Calculated properties

According to r²SCAN+rVV10, N2O on an otherwise clean W(110) surface (intact molecule, surface coverage 0.88 nm^-2) (remark: at best metastable, as a reacted form is lower in r2SCAN+rVV10) has a substrate deformation energy E_def,sub of 0.41 eV, an adsorbate deformation energy of 5.54 eV, an adsorbate-surface interaction energy relative to the deformed fragments of -8.95 eV, an E_ads,nl (nonlocal dispersion part of the adsorption energy) of -0.31 eV, a change in zero-point energy upon adsorption of -0.03 eV and a highest harmonic wavenumber of the adsorbate of 912 cm-1.